DFT results

compound  symmetry  system  theory  remark  result
Al4PAs2Sb  R3m  uniaxial ε_[0001] = +3%, ε⊥ = 0  LDA  -  calculated minimum direct band gap 0.624 eV
ScLuO4  Cm  -  r²SCAN  doubtful  electron effective mass 3.83 m_e
Hg3MgTe4  P-43m  -  PET-MAD-S 1.6 (machine-learned potential)  -  E_f -0.42 eV/atom
In7Pd5  I4mm  -  GGA-PBEsol  -  electronic DOS in a window of about ±0.4 eV centered on the Fermi energy 0.362 states/eV per atom